{"formula": "SiO2 (amorphous)", "case": "one NH3 molecule, closest guest–host pair H···O at 2.11 Å, in one cell's bottleneck, bounded by a ring of 10 Si plus 10 O and centred 2.48 Å from the nearest atom of the glass without the guest", "xc": "rev-vdW-DF2 on r2SCAN+rVV10 geometries", "remark": "not checked against measurements; a learned potential made the glass; a lower path may be missing", "barrier to permeation (highest point of the easiest path through the glass, relative to the free gas) [eV]": 0.11, "barrier to diffusion (highest point of the easiest path through the glass, relative to the lowest site) [eV]": 0.86}